Simulation summary

compound  space group  system  method  remark  result
ordered MgSiAs0.5P1.5  No. 5  electron carriers  r2SCAN + SOC  -  highest power factor normalised by the relaxation time at room temperature 5.2 ×10¹⁰ W/(m K² s); highest power factor normalised by the relaxation time at 600 K 19 ×10¹⁰ W/(m K² s); highest power factor normalised by the relaxation time at 900 K 38 ×10¹⁰ W/(m K² s)
NaHg2O2I  No. 180  electron carriers  r2SCAN + SOC  -  highest power factor normalised by the relaxation time at room temperature 3.2 ×10¹⁰ W/(m K² s); highest power factor normalised by the relaxation time at 600 K 8.7 ×10¹⁰ W/(m K² s); highest power factor normalised by the relaxation time at 900 K 15 ×10¹⁰ W/(m K² s)
Au3P11  No. 8  electron carriers  HSE06 + SOC  -  highest power factor normalised by the relaxation time at room temperature 13 ×10¹⁰ W/(m K² s); highest power factor normalised by the relaxation time at 600 K 30 ×10¹⁰ W/(m K² s); highest power factor normalised by the relaxation time at 900 K 41 ×10¹⁰ W/(m K² s)
KAuSe  No. 63  hole-type charge carriers  HSE06 + SOC  -  maximum PF/τ at room temperature with a Seebeck coefficient of at least 100 μV/K in magnitude 5.0 ×10¹⁰ W/(m K² s)
SrP2  No. 14  hole-type charge carriers  r2SCAN + SOC  The undoped crystal's own electrons and holes change the coefficient by 10 μV/K or more up to 10¹⁸ per cm³ at 900 K, and the second set's often at heavier doping and lower temperature too. Those values hang on the gap, and on giving electrons and holes the same relaxation time. r2SCAN usually makes a gap too narrow. HSE06 gives these bands a gap of 1.44 eV  highest power factor normalised by the relaxation time at room temperature 6.5 ×10¹⁰ W/(m K² s); highest power factor normalised by the relaxation time at 600 K 15 ×10¹⁰ W/(m K² s); highest power factor normalised by the relaxation time at 900 K 25 ×10¹⁰ W/(m K² s)
Ba3MoO6  No. 148  electron carriers  HSE06 + SOC  -  highest power factor normalised by the relaxation time at room temperature 11 ×10¹⁰ W/(m K² s); highest power factor normalised by the relaxation time at 600 K 17 ×10¹⁰ W/(m K² s); highest power factor normalised by the relaxation time at 900 K 18 ×10¹⁰ W/(m K² s)
double perovskite Sr2CaTeO6  -  hole-type charge carriers  HSE06 + SOC  The holes are so heavy that they may hop rather than move in bands, which the calculation assumes  highest power factor normalised by the relaxation time at room temperature 13 ×10¹⁰ W/(m K² s); highest power factor normalised by the relaxation time at 600 K 15 ×10¹⁰ W/(m K² s); highest power factor normalised by the relaxation time at 900 K 17 ×10¹⁰ W/(m K² s)
CaIn2As2  R-3m  holes  HSE06 + SOC  -  highest power factor normalised by the relaxation time at room temperature 3.5 ×10¹⁰ W/(m K² s); highest power factor normalised by the relaxation time at 600 K 8.7 ×10¹⁰ W/(m K² s); highest power factor normalised by the relaxation time at 900 K 15 ×10¹⁰ W/(m K² s)
CoInTeO6  No. 149  electron carriers  r2SCAN+U + SOC  -  maximum PF/τ at 600 K with a Seebeck coefficient of at least 100 μV/K in magnitude 6.5 ×10¹⁰ W/(m K² s); maximum PF/τ at 900 K with a Seebeck coefficient of at least 100 μV/K in magnitude 12 ×10¹⁰ W/(m K² s)
Nd2BiN  No. 129  hole-type charge carriers  r2SCAN + SOC  The undoped crystal's own electrons and holes change the coefficient by 10 μV/K or more up to 10²⁰ per cm³ at 300 K, up to 10²¹ at 600 K and up to 10²¹ at 900 K, and the second set's often at heavier doping and lower temperature too. Those values, of which some even have their sign reversed, hang on the overlap, and on giving electrons and holes the same relaxation time. r2SCAN can close a real gap. In the DFT code and without spin-orbit coupling, HSE06 gives these bands no gap  highest power factor normalised by the relaxation time at room temperature 2.9 ×10¹⁰ W/(m K² s); highest power factor normalised by the relaxation time at 600 K 11 ×10¹⁰ W/(m K² s); highest power factor normalised by the relaxation time at 900 K 21 ×10¹⁰ W/(m K² s)
MoO2F2  No. 63  electron carriers  HSE06 + SOC  -  highest power factor normalised by the relaxation time at room temperature 14 ×10¹⁰ W/(m K² s); highest power factor normalised by the relaxation time at 600 K 34 ×10¹⁰ W/(m K² s); highest power factor normalised by the relaxation time at 900 K 56 ×10¹⁰ W/(m K² s)
ZnAl2Se3S  No. 1  hole-type charge carriers  HSE06 + SOC  -  highest power factor normalised by the relaxation time at room temperature 22 ×10¹⁰ W/(m K² s); highest power factor normalised by the relaxation time at 600 K 43 ×10¹⁰ W/(m K² s); highest power factor normalised by the relaxation time at 900 K 53 ×10¹⁰ W/(m K² s)